Computed values

According to HSE06 on r2SCAN geometries, an O atom (bonded to 1 In and 3 Zn; 2.83 Å from the defect) at an O vacancy holding two H (charge 0; as two H on metals; the missing O was bonded to 1 In and 3 Zn; nearest metals Zn at 1.9 Å, Zn at 2.0 Å, In at 2.1 Å, Zn at 2.7 Å and Zn at 2.9 Å) in indium zinc oxide (amorphous, 1 In per 2 Zn) (remark: such values missed their lab check; a learned potential made the glass) has a ¹⁷O quadrupolar coupling constant C_Q of -1.85 MHz. According to HSE06 (partly with r2SCAN force constants) + T-matrix and Boltzmann transport, Pt on Zn's site in wurtzite ZnO (P63mc) (neutral, 2 unpaired electrons, Pt relaxed off the site, 1e20 defects/cm³) (remark: the same calculation in r2SCAN missed its lab check; leaves out scattering by the defect's spin or reorientation; the longest shear waves are probably too slow) has an average rate of phonon scattering by defects at 0.5 THz of 0.38 ns⁻¹ and an average rate of phonon scattering by defects at 1 THz of 180 ns⁻¹. According to r2SCAN+rVV10, a top Zr atom (originally bonded to 6 F; already out on the surface, 6.4 Å from its lattice site) carrying 1 NH2 (the surface has 1 F fewer) on ZrO2(-111) (monoclinic, fluorinated surface, 18.0 F/nm²) (1.33 nm² supercell with the surface rebuilt) (remark: includes a rearrangement of the surface; the surface has many rebuilt forms, and lower ones may exist; the surface is metastable, as it has a lower form) has a q_Bader(Zr) of 2.77 e, a total Bader charge on the ligands of -0.52 e, an outward displacement of the Zr atom of -2.69 Å, a shortest Zr-surface bond distance, d_min of 2.04 Å and a number of remaining Zr–surface bonds of 6. At the r2SCAN meta-GGA level, the H_{i}–Cl_{S} pair in 2H-molybdenum disulfide (P63/mmc) (2H polytype, at the measured lattice, charge -1, Cs symmetry, local vibrational mode: the 4th highest of 4, mostly of atoms other than the defect's H, in a phonon gap) shows a mode KE fraction on one Cl (2.08 Å from defect H) of 0.61, a fractional contribution to the mode kinetic energy from a Mo atom in the neighbourhood of the defect of 0.09 and a mode KE fraction on one Mo (1.79 Å from defect H) of 0.02. According to rev-vdW-DF2, the reaction Ru(Me-amd)2(CO)2* → Ru(CH3NC(CH3)NCH2)(Me-amd)(CO)2* + H* on Ru(10-15) precovered with 1.8 Me-amd per nm² (1.69 nm² cell, Me-amd: N,N'-dimethylacetamidinate) (remark: this method missed its lab check on clean surfaces' barriers; it binds differently on the clean surface) has an ETS(covered) − ETS(clean), both relative to the gas phase of 1.62 eV. At the r2SCAN+rVV10 level, the band of the symmetric N-H stretch of NH2 bonded to Hf and N (one mode per cell) at the reacting site after the step N-HfCl3* + N2H4 → N-HfCl2(NHNH2)* + HCl (earlier: HfCl4 binds at N-H and loses Cl as HCl) on β-Si3N4(0001) surface terminated with 6.0 NH2 and 6.0 NH per nm² (in-plane cell area of 1.5 nm²) (remark: the product may have lower forms) shows a mean bond length ⟨r⟩ of the stretching bonds of 1.015 Å and a bond-parallel Cartesian force constant k∥ between the two bonded atoms of 39.6 eV/Å². According to harmonic transition-state theory on r2SCAN+rVV10//rev-vdW-DF2, breakdown of Mo(CO)6* into Mo(CO)5* and CO* on an Mo(321) surface carrying a preadsorbed O layer of 10.8 atoms per nm² (in-plane cell area 1.67 nm²) (remark: the same calculation in rev-vdW-DF2 missed its lab check on clean surfaces' barriers; the layer rearranges into a higher form than its reference, and a lower one may exist; any barrier to entering the layer is left out; may be too fast, as any rise to the separated fragments isn't counted) has a log10 γ (reaction probability per gas-phase collision with the surface, no blocking by the layer, 300 °C) of -1.8. At the PBEsol + non-self-consistent spin-orbit coupling on rescaled r2SCAN geometries level, a free-standing 1.33 nm diameter [010] nanowire of IrSi (Pnma) (32 atoms per repeat, as Ir16Si16, 300 K, current along the wire) (remark: not checked against measurements) shows a Sharvin conductance of 10.8 G₀, a conductance per unit cross-section in the ballistic limit of 0.607 ×10¹⁵ S/m², a ballistic conductance per unit area relative to bulk of 0.893 and a (σ/τ)/(σ/τ)_bulk at equal constant τ of 0.502. At the r2SCAN meta-GGA level, an O atom (bonded to 4 In at 2.13 to 2.32 Å) (the lower in coupling of 2 such) in indium gallium oxide (amorphous, 2 In per 1 Ga) (defect-free, melt-quenched sample 3) (remark: such values missed their lab check; a learned potential made the glass) shows a ¹⁷O quadrupolar coupling constant C_Q of 2.11 MHz and a quadrupolar asymmetry parameter ηQ of 0.30. At the transition-state theory on rev-vdW-DF2//r2SCAN+rVV10 level, the reaction O-Co(C5H5)* + N2H4 → O-Co(NHNH2)* + CpH (co-reactant's ligand exchange; following O-H* + CoCp2 → O-Co(C5H5)* + CpH; the grafted Co is bonded to one O and one OH of the surface) on α-cristobalite SiO2(101) with 4.9 single silanols per nm² (1.63 nm² cell) (remark: r2SCAN+rVV10 missed its lab check on barriers; a lower path may exist; a spin crossing wasn't calculated; its electronic state is in doubt; the products lie above the transition state; the reference surface isn't in its lowest form) shows a log₁₀ of the rate of crossing the barrier from the gas, per free site, in s⁻¹, at p = 1 Torr and T = 400 °C of 2.8. According to r2SCAN meta-GGA, an In atom (bonded to 6 O; to 5 O without the defect; 2.82 Å from the defect) at interstitial H (charge +1; as a hydroxyl; nearest metals In at 2.6 Å, In at 2.6 Å, In at 2.6 Å, In at 2.7 Å and In at 2.8 Å) in In2O3 with an amorphous structure (remark: such values missed their lab check, which had only other elements; a learned potential made the glass) has a ¹¹⁵In nuclear quadrupole coupling constant (C_Q) of 203 MHz and a quadrupolar asymmetry parameter ηQ of 0.76. According to PBEsol on r2SCAN geometries, Pt solute in hafnium diboride (P6/mmm) (chemical-potential range limited by precipitation of the pure elements or by vacancies forming spontaneously, without other compounds as competing phases) (remark: not checked against measurements; may not be converged with the cell's size; this route is in doubt) has a Hf-rich equilibrium activation enthalpy of interstitial diffusion, with its most stable site as the zero of energy of 10.28 eV and a B-rich equilibrium activation enthalpy of interstitial diffusion, with its most stable site as the zero of energy of 10.26 eV. At the r2SCAN meta-GGA level, substitutional nitrogen (N_O) with additional hydrogen near the a-Al2O3/a-InGa3Zn2O8 heterointerface (a-InGa3Zn2O8 side of interface 1, d = 0.2 Å) (remark: one site in one model; shallow levels aren't counted; the passivant doesn't stay bonded at the defect; includes a wider rearrangement of the stack; a more oxidized form may be more stable; its depth differs with its charge) shows a preferred charge state for a Fermi level at the valence band top of amorphous InGa3Zn2O8 of 6 e and a stable charge state with the Fermi level at the conduction band minimum of a-InGa3Zn2O8 of 0.00 e. At the DFT (PBEsol) level, He_{i} migration in θ-alumina (C2/m) (path: the lowest for long-range travel along one line, charge 0) (remark: not checked against measurements) shows a lowest principal value of the elastic dipole difference, saddle point minus orientation-averaged ground state (positive = expansive) of -1.2 eV, a second-largest eigenvalue of the migration dipole tensor P_sad − ⟨Pgs⟩, ground state averaged over its orientations, positive sign for dilation of 0.2 eV and a max. principal value of the migration dipole tensor, transition state minus orientational average of the ground state (> 0 for expansion) of 9.0 eV. At the r2SCAN meta-GGA level, an O atom (bonded to 3 In at 2.07 to 2.09 Å) in non-crystalline In–Ga–Zn oxide with [In]:[Ga]:[Zn] = 10:1:1 (defect-free, melt-quenched sample 6) (remark: such values missed their lab check; a learned potential made the glass) shows a ¹⁷O quadrupolar coupling constant C_Q of 4.86 MHz and a quadrupolar asymmetry parameter ηQ of 0.44. According to DD-PBE0 on HSE06 geometries, the Zn_{Ga}–Fe_{Ga} pair in wurtzite gallium nitride (charge 0, spin 2, about C1 symmetry, nucleus: Ga with 4 N at 1.94 to 1.98 Å, 3.2 Å from the atom with the most spin) has a ⁶⁹Ga quadrupole coupling constant of 12.0 MHz and a net spin within the atom's Voronoi cell of 0.011 electrons. According to r2SCAN meta-GGA, an O atom (bonded to 3 In and 1 Ga; 3.93 Å from the defect) at interstitial H (charge -1; as a hydroxyl; nearest metals Zn at 2.6 Å, Zn at 2.7 Å, In at 2.7 Å, Ga at 3.0 Å and Zn at 3.2 Å) in non-crystalline In–Ga–Zn oxide with [In]:[Ga]:[Zn] = 2:1:2 (remark: such values missed their lab check; a learned potential made the glass; it may ionize in a larger cell; metals trap two of the electrons, and in HSE06 such forms are almost never as stable as charge +1; includes a lasting rearrangement of the glass) has a ¹⁷O quadrupolar coupling constant C_Q of 3.33 MHz and a quadrupolar asymmetry parameter ηQ of 0.43. According to DFT (PBEsol), the band of the antisymmetric deformation of CH3 bonded to C (6 modes per cell) at the reacting site after the step O-H* + Si(OEt)4 → O-Si(OEt)3* + EtOH on a-InGaZnO4 with 6.9 surface OH sites per nm² (in-plane cell area of 1.2 nm²) (remark: not checked against measurements; one small patch, and a learned potential made the glass; the product may have lower forms; rough, from few k-points) has an IR intensity per cell summed over both in-plane directions of 26 km/mol. According to DFT (PBEsol), diffusion of the interstitial F along the Σ7 (321)[-111] symmetric tilt grain boundary in CsCl-type RuAl (remark: not checked against measurements; some host atoms leave their sites in the lowest form) has a migration activation energy Ea,m parallel to [-111] of 0.73 eV, a migration activation energy Ea,m parallel to [1-45] of 2.11 eV, a lowest activation energy for migration along the boundary minus that in the bulk of 0.61 eV and a migration barrier in the easiest direction minus the bulk's, plus the segregation energy of -1.58 eV. At the HSE06 hybrid DFT level, the Nb_{Hf}–La_{Hf} pair in monoclinic hafnium oxide (charge +2, spin 1, about C1 symmetry, nucleus: O with 2 Hf at 2.04 to 2.09 Å, 1 O at 2.09 Å and 1 La at 2.35 Å, 6.05 Å from the atom with the most spin) shows a smallest-magnitude principal value of the ¹⁷O hyperfine tensor of 8.57 MHz, an intermediate-magnitude principal value of the ¹⁷O hyperfine tensor of 9.27 MHz, a ¹⁷O principal hyperfine coupling constant (largest in magnitude) of -106 MHz and a core correction A1c to the ¹⁷O Fermi-contact hyperfine coupling of 32.9 MHz. At the HSE06 ΔSCF on r2SCAN+rVV10 geometries level, a C atom (in C2H5; bonded to 3 H and C) of reacted ZnEt2 (split into C2H5Zn (on Cu and O) and C2H5O (with O from the slab, with no bond to the surface)) on bare Cu2O(111) (coverage 0.81 per nm²) (remark: not checked against measurements; another termination may be more stable; the surface is metastable, as it has a lower form; includes a rearrangement of the slab; other products may be lower) shows a C 1s binding energy shift vs. C bonded to 3 H and C in gas-phase DEZ of 0.10 eV. According to HSE06 ΔSCF on r2SCAN+rVV10 geometries, a Hf atom (bonded to 4 Cl, and to 2 O of the surface) of intact adsorbed HfCl4 on (111)-oriented silicon with its outermost atoms capped 1:1 by OH (coverage = 0.87/nm2) (remark: not checked against measurements; an idealized termination; less sure, as electrons probably drifted into a level that the hole pulls down; less sure for a transition metal in a compound) has a Hf 4f7/2 core-level shift with respect to Hf bound to 4 Cl atoms in gaseous HfCl4 of -2.36 eV. At the r2SCAN-D4/SMD//B3LYP-D4 level, cleavage of the Ge-Ge linkage in Ge(OGeH3)3-GeH3, a cluster model of Ge beneath its native oxide, by aqueous HF2⁻ (3 additional explicit water molecules, 1 M etchant, associative mechanism) (remark: this method missed its lab check; no saddle was found, so a constrained structure stands in for it) shows a Gibbs free energy of TS2 (Ge–Ge bond cleavage) relative to the separated reactants at 25 °C of 139.3 kJ mol⁻¹. According to HSE06-D3(BJ)//r2SCAN+rVV10 with a CCSD(T) cluster correction, the etch step (*Si)SiCl3 + Cl(g) → *Si• + SiCl4(g) (Cl• breaking the last Si-Si back bond; once the site has reacted with 2 Cl2) on Si0.5Ge0.5(100)-(2×1), with one Cl on each dimer atom (at a site where one Si atom starts bonded to Cl at 2.05, Cl at 2.06, Cl at 2.06, Si at 2.46 Å, 1.22 nm² cell) (remark: not checked against measurements; includes the strain of a crowded layer; one random arrangement of the alloy; without the halogen atom's spin-orbit coupling) has an initial-state adsorption energy E_ads (negative values indicate binding) of -0.25 eV.